Calculated properties

We ran HSE06 on oxygen vacancy near the a-Al2O3/a-InGa3Zn2O8 interface (2.8 Å into the amorphous InGa3Zn2O8 from interface 2, at a site bonded to 3 Ga + 1 Zn) (remark: one site in one model; a metastable level; the glass itself may hold the carrier; this method missed its lab check; includes rebonding) and found that its vertical level above valence band of amorphous InGa3Zn2O8 (charge 0 to +1) is 0.65 eV, its relaxation energy after the vertical transition (charge 0 to +1) is 1.76 eV and its mass-weighted displacement ΔQ between the charge states (+1/0) is 14.0 amu^½ Å.